Computed values

Calculations on Ni4Au2Si7 (C2/m) with G₀W₀@HSE06 with spin-orbit coupling yield a G0W0 class margin of 0.02 eV.
With an optimally tuned hybrid with spin-orbit coupling, we obtain for orthorhombic SnCd2O4 (No. 55) a calculated energy band gap of 2.4 eV.
With Boltzmann equation in PBEsol, we obtain for double perovskite ScCa2SbO6 (temperature: 300) a directionally averaged lattice thermal conductivity κ_l at 300 K from the phonon BTE with PBEsol force constants of 6.00 W/(m K), a PBEsol Boltzmann-transport lattice thermal conductivity κ_l along the lowest-κ direction at 300 K of 5.82 W/(m K), a ratio of highest to lowest directional lattice thermal conductivity at 300 K from the Boltzmann transport equation with PBEsol of 1.09, a phonon ⟨Γ/ω⟩ at 300 K (PBEsol, BTE) of 2.07 % and a relative contribution of phonon coherences to the lattice thermal conductivity at 300 K (BTE, PBEsol) of 9.31 %.
With r2SCAN+U, we obtain for monoclinic NiCa2TeO6 (No. 14) a thermal-conductivity-weighted median phonon mean free path Λ_50 at 300 K (Boltzmann transport, r2SCAN with Hubbard U) of 31.2 nm and a relative weight of four-phonon processes in the scattering of heat-conducting phonons at 300 K (r2SCAN+U Boltzmann transport) of 8.8 %.
With r²SCAN, we obtain for Ti2CN (Imma) an avg. imaginary dielectric constant from band-to-band transitions (800–2500 nm) of 8.9, an average C_abs/V of a small sphere in water (λ = 700–1350 nm) of 13.2 μm² per μm³ and an average C_abs/V of a small sphere in water (λ = 400–700 nm) of 14.1 μm² per μm³.
With r²SCAN, we obtain for tetragonal Ag2SrGeS4 (No. 121) a high-frequency dielectric constant ε_∞ (r2SCAN) of 6.03.
Calculations on orthorhombic AlCo6Fe5 (No. 71) with r2SCAN+DMFT at 600 K with a fixed double counting, paramagnetic, with an assumed rate for phonons yield a DMFT resistivity at 600 K of 125 micro-ohm cm and a DFT+DMFT thermopower S(600 K) of -8 uV/K.
With r²SCAN, we obtain for Zn4Te3S (R3m) a net magnetization of 0.0 μB/atom.
Experiment gives Ga2Te3 (F-43m) a cohesive energy of 3.04 eV per atom (heats of formation). Experiment gives Ga2Te3 (zinc blende, F-43m) a density of 5.57 g/cm³. With r²SCAN, we obtain for monoclinic Ga2Te3 (No. 9) a ρ_calc of 5.41 g/cc, a signed distance to the hull of all other phases (positive above) of -3 meV atom⁻¹ and a cohesive energy of the solid of 2.90 eV atom⁻¹.
Calculations on orthorhombic Cd11Sr3 (No. 71) with r²SCAN yield a bulk modulus K of 44 GPa.
Calculations on cubic Rh2ZnO4 (No. 227) with r²SCAN yield a bulk modulus K of 201 GPa.
In the lab, As2Te3 (monoclinic, C2/m) shows a band gap of 1.0 eV (0 K). Calculations on orthorhombic As2Te3 (No. 62) with r2SCAN+rVV10 yield a calculated energy band gap of 0.3 eV.
With r²SCAN, we obtain for monoclinic Th6N5 (11-1) (No. 12) a work function φ of 2.8 eV.
With r²SCAN, we obtain for orthorhombic BaSi2O5 (No. 62) a lattice thermal conductivity along the a axis at 300 K from the Boltzmann transport equation with r2SCAN of 1.54 W/(m K), a BTE-calculated b-direction phonon thermal conductivity κ_ph at 300 K in r2SCAN of 2.81 W/(m K), a r2SCAN BTE lattice thermal conductivity along c at 300 K of 2.95 W/(m K), a cutoff MFP giving half of the total lattice thermal conductivity at 300 K by the BTE with the r2SCAN meta-GGA of 3.9 nm, a direction-averaged phonon thermal conductivity of the isotopically pure crystal at 300 K from the Boltzmann transport equation with r2SCAN of 2.44 W/(m K) and a four-phonon scattering fraction for heat-carrying modes at 300 K from the Boltzmann transport equation with r2SCAN of 13.5 %.
With Boltzmann equation in r2SCAN, we obtain for tetragonal GaMg2CuS4 (No. 121) a r2SCAN coherence fraction κ_C/(κ_P + κ_C) at 300 K of 2.74 %, a κ_L,max/κ_L,min at 300 K (r2SCAN, BTE) of 1.16, a r2SCAN BTE phonon thermal conductivity κ_ph in the direction of poorest heat conduction at 300 K of 5.86 W/(m K), a r2SCAN average phonon linewidth-to-frequency ratio at 300 K of 2.3 % and an average lattice thermal conductivity at 300 K from the Boltzmann transport equation with r2SCAN of 6.48 W/(m K).
With r²SCAN, we obtain for triclinic Nb3Li4TeO12 (No. 1) a volume per atom of 11 A^3/atom.